Computed values

With PET-OMat-S (machine-learned potential), we obtain for Sr4Ga2SiGeN2 (No. 6) a transverse acoustic velocity v_T in polycrystalline form of 2.733 km s⁻¹ and a Debye temperature derived from elastic moduli of 313.7 K.
Calculations on Na4SiCN4 (No. 12) with SevenNet-0 (machine-learned potential) (remark: doubtful) yield a transverse acoustic velocity v_T in polycrystalline form of 3.217 km s⁻¹ and a Debye temperature derived from elastic moduli of 433.4 K.
With GGA-PBEsol, we obtain for MnAl3 (No. 136) a transverse acoustic velocity v_T in polycrystalline form of 4.450 km s⁻¹ and a Debye temperature derived from elastic moduli of 584.3 K.
With r²SCAN, we obtain for BaSn2Ge (I-42m) a transverse acoustic velocity v_T in polycrystalline form of 1.854 km s⁻¹ and a Debye temperature derived from elastic moduli of 198.6 K.
With LDA, we obtain for Ag2SiS3 (Cmc21) a transverse acoustic velocity v_T in polycrystalline form of 2.016 km s⁻¹ and a Debye temperature derived from elastic moduli of 249.9 K.
Calculations on Hf3Ti5C2N4 (No. 1) with PET-OMAD-S (machine-learned potential) yield a transverse acoustic velocity v_T in polycrystalline form of 3.655 km s⁻¹ and a Debye temperature derived from elastic moduli of 531.4 K.
Calculations on Ag2La4HgSn (Pmmm) with GGA-PBEsol yield a transverse acoustic velocity v_T in polycrystalline form of 1.429 km s⁻¹ and a Debye temperature derived from elastic moduli of 158.7 K.
Calculations on Ag3ScAl2O6 (No. 12) with MACE-MPA-0+D3(BJ) (machine-learned potential) yield a transverse acoustic velocity v_T in polycrystalline form of 3.252 km s⁻¹ and a Debye temperature derived from elastic moduli of 472.7 K.
With PET-OMat-S (machine-learned potential), we obtain for MgCd3Zn2Te5S (No. 8) a transverse acoustic velocity v_T in polycrystalline form of 1.738 km s⁻¹ and a Debye temperature derived from elastic moduli of 182.9 K.
Calculations on Rb8SiGeO8 (No. 1) with MACE-MPA-0 (machine-learned potential) yield a transverse acoustic velocity v_T in polycrystalline form of 1.332 km s⁻¹ and a Debye temperature derived from elastic moduli of 161.3 K.
With GGA-PBEsol, we obtain for Na3Tl2Br5 (No. 12) a transverse acoustic velocity v_T in polycrystalline form of 1.329 km s⁻¹ and a Debye temperature derived from elastic moduli of 142.2 K.
Calculations on AgAu3Hg4Se3S (No. 1) with PET-MAD-S 1.6 (machine-learned potential) yield a transverse acoustic velocity v_T in polycrystalline form of 0.807 km s⁻¹ and a Debye temperature derived from elastic moduli of 91.48 K.
Calculations on Mg3ZnCd2S3Se3 (No. 8) with PET-OMAD-S (machine-learned potential) yield a transverse acoustic velocity v_T in polycrystalline form of 2.054 km s⁻¹ and a Debye temperature derived from elastic moduli of 237.6 K.
With MACE-MPA-0 (machine-learned potential), we obtain for Zr3Co3Zn2Hg (No. 38) a transverse acoustic velocity v_T in polycrystalline form of 2.267 km s⁻¹ and a Debye temperature derived from elastic moduli of 298.6 K.
With MACE-MPA-0 (machine-learned potential), we obtain for Ga2AlAsTe2S (No. 8) a transverse acoustic velocity v_T in polycrystalline form of 2.073 km s⁻¹ and a Debye temperature derived from elastic moduli of 226.1 K.
With SevenNet-l3i5 (machine-learned potential), we obtain for Li6TaNbO8 (Pm) a transverse acoustic velocity v_T in polycrystalline form of 2.675 km s⁻¹ and a Debye temperature derived from elastic moduli of 390.7 K.
With PET-OMat-S (machine-learned potential), we obtain for CuPdCo8Ni (Cm) a transverse acoustic velocity v_T in polycrystalline form of 2.966 km s⁻¹ and a Debye temperature derived from elastic moduli of 438.5 K.
With PET-OMat-S (machine-learned potential), we obtain for MoW3Si4Ge4 (Immm) a transverse acoustic velocity v_T in polycrystalline form of 3.711 km s⁻¹ and a Debye temperature derived from elastic moduli of 500.2 K.
Calculations on In2SnTeO8 (No. 65) with GGA-PBEsol yield a transverse acoustic velocity v_T in polycrystalline form of 3.270 km s⁻¹ and a Debye temperature derived from elastic moduli of 469.8 K.
With GGA-PBEsol, we obtain for ordered In0.5Ga0.5S (No. 11) a transverse acoustic velocity v_T in polycrystalline form of 1.357 km s⁻¹ and a Debye temperature derived from elastic moduli of 151.3 K.
With PET-OMat-S (machine-learned potential), we obtain for HfTiV2Mo8 (No. 25) a transverse acoustic velocity v_T in polycrystalline form of 2.281 km s⁻¹ and a Debye temperature derived from elastic moduli of 299.0 K.
With r²SCAN, we obtain for In2Pd4SnSbBi2 (Cm) a transverse acoustic velocity v_T in polycrystalline form of 1.632 km s⁻¹ and a Debye temperature derived from elastic moduli of 193.5 K.
With Stillinger-Weber (force field), we obtain for Zn2CdHgTeSe3 (No. 8) a transverse acoustic velocity v_T in polycrystalline form of 2.059 km s⁻¹ and a Debye temperature derived from elastic moduli of 229.3 K.
With MACE-MPA-0 (machine-learned potential), we obtain for FeCoB (No. 46) a transverse acoustic velocity v_T in polycrystalline form of 4.360 km s⁻¹ and a Debye temperature derived from elastic moduli of 697.5 K.
With SevenNet-0 (machine-learned potential), we obtain for TaMoRu5Co (I4mm) a transverse acoustic velocity v_T in polycrystalline form of 1.719 km s⁻¹ and a Debye temperature derived from elastic moduli of 239.6 K.
Calculations on In2AlGaP2As2 (No. 3) with GGA-PBEsol yield a transverse acoustic velocity v_T in polycrystalline form of 2.770 km s⁻¹ and a Debye temperature derived from elastic moduli of 318.5 K.
Calculations on MnVB6 (Cm) with MACE-MPA-0 (machine-learned potential) yield a transverse acoustic velocity v_T in polycrystalline form of 6.254 km s⁻¹ and a Debye temperature derived from elastic moduli of 1050 K.
With GGA-PBEsol, we obtain for Hf3Zr3GaBi2 (No. 189) a transverse acoustic velocity v_T in polycrystalline form of 2.288 km s⁻¹ and a Debye temperature derived from elastic moduli of 272.3 K.
Calculations on La2Co2Pb3GeSi2 (No. 5) with r²SCAN yield a transverse acoustic velocity v_T in polycrystalline form of 2.179 km s⁻¹ and a Debye temperature derived from elastic moduli of 258.7 K.
Calculations on Mg2Pd5Ag4Au (No. 8) with EAM (force field) yield a transverse acoustic velocity v_T in polycrystalline form of 1.675 km s⁻¹ and a Debye temperature derived from elastic moduli of 220.6 K.
With PET-MAD-S 1.6 (machine-learned potential), we obtain for Sr3Ca3Sn2Si (No. 190) a transverse acoustic velocity v_T in polycrystalline form of 2.406 km s⁻¹ and a Debye temperature derived from elastic moduli of 246.3 K.
Calculations on InGa3P2Sb2 (No. 5) with r²SCAN yield a transverse acoustic velocity v_T in polycrystalline form of 2.776 km s⁻¹ and a Debye temperature derived from elastic moduli of 311.6 K.